First-principles data

Task: estimate the rev-vdW-DF2//r2SCAN+rVV10 result for the reaction CH3S* + H2 → MeSH + H* at a full inhibitor layer of methanethiol (bound by MeSH → CH3S* + ½ H2; 8.1 per nm²) on clean (110) surface of tungsten (cell footprint 1.48 nm²) (remark: r2SCAN+rVV10 missed its lab check on layers' densities and losses).
Answer: reaction energy with the products still adsorbed, referenced to the separated reactants 0.69 eV, reaction energy between isolated reactants and isolated products 0.73 eV and energy of desorption of the volatile product 0.04 eV

Q: What does HSE06-D3(BJ)//r2SCAN+rVV10 give for the reaction O-H* + HfCl4 → O-HfCl3* + HCl at a full inhibitor layer of CF3C2H4SH (bound by CF3C2H4SH + OH* → C3H4SF3* + H2O; 3.3 per nm²) on amorphous HfO<sub>2</sub> with 6.7 OH/nm² (cell footprint 1.19 nm²) (remark: not checked against measurements; one patch of a glass that a learned potential made)?
A: The reaction energy with the products still adsorbed, referenced to the separated reactants is -1.04 eV.

Task: estimate the optB88-vdW//r2SCAN+rVV10 result for the reaction Hf(NMe2)4 → C8H23HfN4* + H* (by C-H scission; Hf(NMe2)4 = tetrakis(dimethylamido)hafnium) at a full inhibitor layer of pentanenitrile (bound by BuCN → C5H8N* + ½ H2; 2.5 per nm²), less one molecule per cell, on bare Ru(0001) (1.57 nm² cell) (remark: not checked against measurements; no path to this product was searched).
Answer: reaction energy with the products still adsorbed, referenced to the separated reactants -2.03 eV

Q: What does optB88-vdW//r2SCAN+rVV10 give for the reaction Mo(C6H6)(C6H6·H)* + H2 → MoH(C6H6)* + C6H6·H2 on methylated amorphous SiO2 (a model of SiOCH), with 2.8 Si-CH3 and 1.4 OH per nm², carrying the product of O-H* + Mo(C6H6)2 → O-Mo(C6H6)(C6H6·H)* (cell footprint 1.45 nm²) (remark: not checked against measurements; one patch of a glass that a learned potential made; the slab may have a lower form)?
A: The reaction energy with the products still adsorbed, referenced to the separated reactants is 0.07 eV, the reaction energy between isolated reactants and isolated products is 1.14 eV, the ΔE<sub>rxn</sub> (separated reactants → separated products, surface annealed) is 1.04 eV and the energy of desorption of the volatile product is 1.07 eV.

Q: What does r2SCAN+rVV10 give for the reaction [C4H9S]* + MoCl5 → Cl* + [C4H9S]MoCl4 at a full inhibitor layer of butanethiol (bound by BuSH + OH* → C4H9S* + H2O; 3.8 per nm²) on amorphous-like RuO<sub>2</sub> layer on Ru(0001) with 3.8 surface OH per nm² (modelling Ru's native oxide) (cell footprint 1.57 nm²) (remark: not checked against measurements; its electronic state is in doubt; one patch of a glass that a learned potential made)?
A: The reaction energy with the products still adsorbed, referenced to the separated reactants is -1.33 eV.

Task: estimate the optB88-vdW//r2SCAN+rVV10 result for the reaction Hf(OiPr)4 → C12H27HfO4* + H* (by C-H scission; Hf(OiPr)4 = tetraisopropoxohafnium) at a full inhibitor layer of acetic acid (bound by AcOH → C2H3O2* + ½ H2; 6.7 per nm²) on clean (111) surface of copper (cell footprint 1.48 nm²) (remark: not checked against measurements; a product has no bond to the surface, and might desorb; the inhibitors move aside, over an unknown barrier).
Answer: reaction energy with the products still adsorbed, referenced to the separated reactants 1.07 eV

Task: estimate the ωB97M-V//r2SCAN+rVV10 result for the reaction [C6H6N]* + HfCl4 → Cl* + [C6H6N]HfCl3 at a full inhibitor layer of aniline (bound by aniline + OH* → C6H6N* + H2O; 3.3 per nm²) on La<sub>2</sub>O<sub>3</sub>(0001) (hexagonal, hydroxylated, 10.0 OH/nm²) (cell footprint 1.20 nm²) (remark: not checked against measurements; other bonds change too; the slab has a lower form; the surface has many forms, and lower ones may exist).
Answer: reaction energy between isolated reactants and isolated products 0.17 eV

Q: What does optB88-vdW//r2SCAN+rVV10 give for the reaction [C2H5S]* + Ru(EtCp)2 → EtCp* + [C2H5S]Ru(EtCp) (Ru(EtCp)2 = bis(ethylcyclopentadienyl)ruthenium) at a full inhibitor layer of ethanethiol (bound by EtSH → C2H5S* + ½ H2; 5.0 per nm²), less one molecule per cell, on clean (100) surface of TiN (cell footprint 1.78 nm²) (remark: not checked against measurements)?
A: The reaction energy between isolated reactants and isolated products is 2.57 eV.

Q: What does r2SCAN+rVV10 give for the reaction [C6H6N]H* + Hf(NMe2)4 → [C6H6N]Hf(NMe2)3* + HNMe2 (Hf(NMe2)4 = tetrakis(dimethylamido)hafnium) at a full inhibitor layer of aniline (bound by aniline → aniline*; 0.9 per nm²) on amorphous Al<sub>2</sub>O<sub>3</sub> bearing 7.2 fluorine atoms per square nanometer (cell footprint 1.11 nm²) (remark: not checked against measurements; one patch of a glass that a learned potential made; the slab has a lower form)?
A: The reaction energy with the products still adsorbed, referenced to the separated reactants is -1.59 eV and the reaction energy between isolated reactants and isolated products is -0.67 eV.

Task: estimate the r2SCAN+rVV10 result for the reaction Hf(NMe2)4 → C8H23HfN4* + H* (by C-H scission; Hf(NMe2)4 = tetrakis(dimethylamido)hafnium) on pristine NiSi(010) in the Pnma setting, where b is the smallest lattice parameter (cell footprint 1.13 nm²) (remark: not checked against measurements; the slab has a lower form).
Answer: reaction energy with the products still adsorbed, referenced to the separated reactants -2.90 eV

Q: What does optB88-vdW//r2SCAN+rVV10 give for the reaction Hf(OiPr)4 → Hf(OiPr)3* + OiPr* (Hf(OiPr)4 = tetraisopropoxohafnium) on clean (111) surface of platinum (cell footprint 1.67 nm²) (remark: not checked against measurements; its electronic state is in doubt)?
A: The reaction energy with the products still adsorbed, referenced to the separated reactants is -1.85 eV.

Q: What does HSE06-D3(BJ)//r2SCAN+rVV10 give for the reaction MoF5* + H2 → MoHF4* + HF on amorphous MoO3 with 4.1 OH per nm² (a model of molybdenum's native oxide), carrying the product of O-H* + MoF6 → O-MoF5* + HF (1.46 nm² cell) (remark: not checked against measurements; one patch of a glass that a learned potential made; the precursor's own reaction is doubtful)?
A: The reaction energy between isolated reactants and isolated products is 0.85 eV.